First-principles data

Calculations on a N3≡Si• dangling bond near the Si₃N₄/GaN(1-100) interface (5.0 Å into the amorphous Si3N4 from interface 2, total charge 0, reaction: Si• + H2 → Si-H + H) with r²SCAN+rVV10 (remark: one path at one site in one model; the released atom ends up bonded, not free; an end point may not be fully relaxed; the bonds that change differ from those named; more than one step, with one saddle converged; not checked against measurements) yield an activation energy of the forward reaction of 0.41 eV.

With HSE06, we obtain for missing O atom near the interface of amorphous HfO₂ with amorphous InGaZn₄O₇ (6.7 Å into the amorphous InGaZn4O7 from interface 1, total charge 0, reaction: the O vacancy + H2 → 2 H on its cations) (remark: one path at one site in one model; not checked against measurements) an activation energy of the forward reaction of 1.48 eV, a backward barrier of 0.72 eV and a ΔE = E_final − E_initial of 0.76 eV.

Calculations on an undercoordinated Si atom with one dangling bond and one bond each to Ge, O and Si in the vicinity of the interface of SiO₂ with strained Si₀.₅Ge₀.₅(001) lattice-matched to Si (0.7 Å into the Si0.5Ge0.5 from interface 2, total charge 0, reaction: Si• + H2O → Si-OH + H) with HSE06 (remark: one path at one site in one model; the released atom ends up bonded, not free; not checked against measurements) yield an activation energy of the forward reaction of 0.10 eV, a backward barrier of 1.01 eV and a ΔE = E_final − E_initial of -0.91 eV.

With r2SCAN, we obtain for a Si dangling bond (backed by two Si and one O) near the interface of HfO2/SiO2 on Si(001) (0.5 Å into the Si from interface 4, the lower (001) face of Si against SiO2, total charge 0, reaction: Si• + H2 → Si-H + H) (remark: one path at one site in one model; the released atom ends up bonded, not free; the same calculation in HSE06 missed its lab check) an activation energy of the forward reaction of 1.01 eV.

With HISS, we obtain for a regular Si-O bond near the interface of orthorhombic Hf0.5Zr0.5O2(100) on amorphous SiO2 (0.6 Å into the amorphous SiO2 from interface 1, total charge 0, reaction: among the atoms of Si-O + HF, a step that breaks Hf-O, Hf-O, Si-O, Si-F and O-H and forms Hf-O, Hf-O, Si-F, Si-O and O-H) (remark: one path at one site in one model; a more direct path may be much lower; may include a change elsewhere in the stack; more than one step, with one saddle converged; not checked against measurements) an activation energy of the forward reaction of 2.27 eV and a backward barrier of 0.19 eV.

With HSE06, we obtain for a Ga dangling bond (two As and one O neighbours) near the interface of Al₂O₃ on Ga-terminated GaAs(001) (0.8 Å into the GaAs from interface 1, the upper cation-terminated (001) face of GaAs against Al2O3, total charge 0, reaction: Ga-H + HF → Ga-F + H2) (remark: one path at one site in one model; the start was held apart, and is no minimum; a doubtful saddle; no saddle lies above both ends; not checked against measurements) an activation energy of the forward reaction of 0.00 eV.

With r2SCAN, we obtain for an O vacancy near the interface of amorphous Al2O3 on amorphous InGa3Zn2O8 (1.7 Å into the amorphous InGa3Zn2O8 from interface 2, total charge 0, reaction: the O vacancy + H2 → 2 H on its cations) (remark: one path at one site in one model; more than one step, with one saddle converged; not checked against measurements) an activation energy of the forward reaction of 1.07 eV and a backward barrier of 1.19 eV.

Calculations on threefold-coordinated Si with back bonds to one Ge, one O and one Si near the interface of HfO₂/SiO₂ on Si-strained Si₀.₅Ge₀.₅(001) (0.7 Å into the Si0.5Ge0.5 from interface 1, the upper (001) face of Si0.5Ge0.5 against SiO2, total charge 0, reaction: Si• + H2 → Si-H + H) with HSE06 (remark: one path at one site in one model; the released atom ends up bonded, not free; this method missed its lab check) yield an activation energy of the forward reaction of 0.90 eV, a backward barrier of 0.72 eV and a ΔE = E_final − E_initial of 0.18 eV.

Calculations on a Si dangling bond (backed by three Si, a model of the Pb1 centre) near the interface of Si(001)/Si₄O₅N₂ system (1.0 Å into the Si from interface 2, total charge +1, reaction: Si-H + H on an anion → bare Si + H2) with r2SCAN (remark: one path at one site in one model; the H2 is bound to the site; the same calculation in HSE06 missed its lab check) yield an activation energy of the forward reaction of 0.48 eV, a backward barrier of 0.12 eV and a ΔE = E_final − E_initial of 0.36 eV.

With HSE06, we obtain for a regular Si-Si bond near the interface of SiO2 on Si0.75Ge0.25(001) strained to Si (1.6 Å into the Si0.75Ge0.25 from interface 1, total charge 0, reaction: Si-Si + HCl → Si-Cl + H-Si) (remark: one path at one site in one model; more than one step, with one saddle converged; not checked against measurements) an activation energy of the forward reaction of 1.49 eV and a backward barrier of 1.00 eV.

With r²SCAN+rVV10, we obtain for host In-O bond close to the interface of an amorphous Al₂O₃ film on amorphous InGaZnO₄ (3.3 Å into the amorphous InGaZnO4 from interface 2, total charge 0, reaction: In-O + HF → In-F + H-O) (remark: one path at one site in one model; the start was held apart, and is no minimum; the start is hardly a minimum; more than one step, with one saddle converged; the path dips below its start; not checked against measurements) an activation energy of the forward reaction of 0.01 eV.

Calculations on host Al-O bond close to the interface of an amorphous Al₂O₃ film on amorphous In₃GaZn₂O₈ (0.0 Å into the amorphous Al2O3 from interface 1, total charge 0, reaction: among the atoms of Al-O + H2, a step that breaks In-O, In-O, Zn-O, O-Al, O-Al, Al-O and H-H and forms Ga-H, Ga-O, In-H, Zn-O, Zn-O, O-Al, O-H and Al-O) with HISS (remark: one path at one site in one model; a more direct path may be much lower; may include a change elsewhere in the stack; more than one step, with one saddle converged; not checked against measurements) yield an activation energy of the forward reaction of 2.62 eV and a backward barrier of 2.08 eV.

Calculations on a Si dangling bond (backed by two Ge and one O) near the interface of HfO2/SiO2 on Si0.75Ge0.25(001) strained to Si (0.4 Å into the Si0.75Ge0.25 from interface 4, the lower (001) face of Si0.75Ge0.25 against SiO2, total charge 0, reaction: Si-H → bare Si + H in a nearby bond) with HISS (remark: one path at one site in one model; the bonds that change differ from those named; the same calculation in HSE06 missed its lab check) yield an activation energy of the forward reaction of 3.19 eV, a backward barrier of 1.32 eV and a ΔE = E_final − E_initial of 1.87 eV.

With r2SCAN, we obtain for germanium dangling bond with two Ge neighbors and one O neighbor, near the interface between Ge(001) and Al₂O₃ (0.9 Å into the Ge from interface 1, the upper (001) face of Ge against Al2O3, total charge +1, reaction: Ge-H + H on an anion → bare Ge + H2) (remark: one path at one site in one model; not checked against measurements) an activation energy of the forward reaction of 1.66 eV.

With HISS, we obtain for a Ge dangling bond (back-bonds to two Ge and one Si) near the interface of SiO₂ on strain-relaxed Si₀.₂₅Ge₀.₇₅(001) (0.5 Å into the Si0.25Ge0.75 from interface 2, total charge 0, reaction: Ge• + H2O → Ge-OH + H) (remark: one path at one site in one model; the released atom ends up bonded, not free; not checked against measurements) an activation energy of the forward reaction of 1.69 eV, a backward barrier of 1.01 eV and a ΔE = E_final − E_initial of 0.68 eV.

With HISS, we obtain for silicon dangling bond with two Si neighbors and one O neighbor, near the interface between Si(001) and SiO₂ (1.2 Å into the Si from interface 1, total charge -1, reaction: Si-H → H in one of that atom's back bonds) (remark: one path at one site in one model; a carrier stays in the bands, so the reacting atoms have another charge; the same calculation in HSE06 missed its lab check) an activation energy of the forward reaction of 2.27 eV, a backward barrier of 0.17 eV and a ΔE = E_final − E_initial of 2.11 eV.

Calculations on an O vacancy near the interface of amorphous HfO2 on amorphous Al2O3 (1.9 Å into the amorphous Al2O3 from interface 1, total charge 0, reaction: the O vacancy + H2 → 2 H on its cations) with r2SCAN (remark: one path at one site in one model; not checked against measurements) yield an activation energy of the forward reaction of 0.80 eV, a backward barrier of 2.05 eV and a ΔE = E_final − E_initial of -1.26 eV.

Calculations on a germanium dangling bond backed by three germanium atoms near the interface between nitrided GeO₂ and (001) germanium (0.9 Å into the Ge from interface 2, total charge 0, reaction: Ge• + H2 → Ge-H + H) with LC-ωPBE (remark: one path at one site in one model; the released atom ends up bonded, not free; not checked against measurements) yield an activation energy of the forward reaction of 1.47 eV, a backward barrier of 0.78 eV and a ΔE = E_final − E_initial of 0.69 eV.

With HISS, we obtain for missing O atom near the interface of amorphous HfO₂ with amorphous In₂O₃ (0.7 Å into the amorphous HfO2 from interface 2, total charge +1, reaction: H in the O vacancy → the vacancy + H on a nearby anion) (remark: one path at one site in one model; may include a change elsewhere in the stack; not checked against measurements) an activation energy of the forward reaction of 2.12 eV.

Calculations on a near-interface Si dangling bond with two C and one N back-bonds at nitrided SiO$_{2}$ on 4H-SiC(11$\bar{2}$0) (0.6 Å into the 4H-SiC from interface 1, total charge +1, reaction: Si-H + H in a bond of the channel → bare Si + H2) with r2SCAN (remark: one path at one site in one model; the bonds that change differ from those named; the same calculation in HSE06 missed its lab check) yield an activation energy of the forward reaction of 0.78 eV, a backward barrier of 0.98 eV and a ΔE = E_final − E_initial of -0.20 eV.

Calculations on missing O atom near the interface of amorphous ZrO₂ with amorphous Al₂O₃ (1.8 Å into the amorphous ZrO2 from interface 1, total charge +1, reaction: H in the O vacancy → the vacancy + H on a nearby anion) with r2SCAN (remark: one path at one site in one model; an end point may not be fully relaxed; not checked against measurements) yield an activation energy of the forward reaction of 3.13 eV.

Calculations on missing O atom near the interface of amorphous SiO₂ with amorphous InGaZnO₄ (0.8 Å into the amorphous InGaZnO4 from interface 1, total charge 0, reaction: among the atoms of the O vacancy + H2, a step that breaks Ga-H, In-O, In-O, In-Si and O-H and forms Ga-H, In-O, In-O and Si-H) with HSE06 (remark: one path at one site in one model; a more direct path may be much lower; not checked against measurements) yield an activation energy of the forward reaction of 1.47 eV and a backward barrier of 1.67 eV.

With r2SCAN, we obtain for near-interface O vacancy in Al₂O₃/GaN(0001) (4.8 Å into the amorphous Al2O3 from interface 1, the Ga face, (0001), of GaN against Al2O3, total charge 0, reaction: the O vacancy + H2 → 2 H on its cations) (remark: one path at one site in one model; not checked against measurements) an activation energy of the forward reaction of 0.98 eV, a backward barrier of 2.14 eV and a ΔE = E_final − E_initial of -1.16 eV.

Calculations on a regular O atom near the interface of amorphous Al2O3 on β-Ga2O3(-201) (2.6 Å into the amorphous Al2O3 from interface 2, total charge +1, reaction: O-H → H on another O, sought towards the channel's middle) with HISS (remark: one path at one site in one model; not checked against measurements) yield an activation energy of the forward reaction of 0.20 eV.

Calculations on a near-interface N-Si2 dangling bond in the Si₃N₄/Si(001) system (1.6 Å into the amorphous Si3N4 from interface 1, total charge 0, reaction: N• + H2 → N-H + H) with RPBE (remark: one path at one site in one model; the bonds that change differ from those named; not checked against measurements) yield an activation energy of the forward reaction of 1.19 eV, a backward barrier of 0.58 eV and a ΔE = E_final − E_initial of 0.61 eV.

With HISS, we obtain for Si DB with N_2O backbonding near the Si₂N₂O/Si(001) interface (3.5 Å into the amorphous Si2N2O from interface 1, total charge +1, reaction: among the atoms of Si-H + H on an anion, a step that breaks O-H and forms H-H) (remark: one path at one site in one model; a more direct path may be much lower; the H2 is bound to the site; not checked against measurements) an activation energy of the forward reaction of 0.76 eV.

Calculations on an O vacancy near the interface of Hf₀.₅Zr₀.₅O₂/SiO₂ on Si(001) (4.6 Å into the amorphous Hf0.5Zr0.5O2 from interface 2, the first interface of SiO2 with Hf0.5Zr0.5O2, total charge +1, reaction: H in the O vacancy → the vacancy + H on a nearby anion) with r2SCAN (remark: one path at one site in one model; an end point may not be fully relaxed; the reactants have a lower arrangement; not checked against measurements) yield an activation energy of the forward reaction of 1.89 eV.

With HSE06, we obtain for missing O atom near the interface of amorphous Y₂O₃ with amorphous SiO₂ (0.7 Å into the amorphous Y2O3 from interface 1, total charge +1, reaction: H in the O vacancy → the vacancy + H on a nearby anion) (remark: one path at one site in one model; not checked against measurements) an activation energy of the forward reaction of 2.73 eV.

Calculations on a •N≡Si2Ga center near the Si₃N₄ interface with polar Al₀.₂₅Ga₀.₇₅N surfaces (1.1 Å into the amorphous Si3N4 from interface 1, the metal face, (0001), of Al0.25Ga0.75N against Si3N4, total charge 0, reaction: N• + H2 → N-H + H) with HISS (remark: one path at one site in one model; the released atom ends up bonded, not free; not checked against measurements) yield an activation energy of the forward reaction of 0.17 eV, a backward barrier of 2.04 eV and a ΔE = E_final − E_initial of -1.87 eV.

With HSE06, we obtain for a regular O atom near the interface of amorphous HfO2 on amorphous InGa3Zn2O8 (0.9 Å into the amorphous HfO2 from interface 2, total charge +1, reaction: O-H → H on another O, sought towards the channel's middle) (remark: one path at one site in one model; the reactants have a lower arrangement; not checked against measurements) an activation energy of the forward reaction of 0.52 eV and a ΔE = E_final − E_initial of -0.20 eV.

Calculations on host Ga-O bond close to the interface of an amorphous HfO₂ film on amorphous InGaZnO₄ (1.4 Å into the amorphous InGaZnO4 from interface 1, total charge 0, reaction: among the atoms of Ga-O + H2, a step that breaks Ga-H, Ga-H and O-H and forms Ga-H, Ga-H and O-H) with RPBE (remark: one path at one site in one model; a more direct path may be much lower; not checked against measurements) yield an activation energy of the forward reaction of 0.83 eV and a backward barrier of 1.27 eV.

Calculations on a regular Si-Ge bond near the interface of SiO2 on Ge(001) (0.2 Å into the amorphous SiO2 from interface 2, total charge 0, reaction: Si-Ge + H2 → Si-H + H-Ge) with r2SCAN (remark: one path at one site in one model; the reactants have a lower arrangement; not checked against measurements) yield an activation energy of the forward reaction of 2.05 eV and a ΔE = E_final − E_initial of 0.80 eV.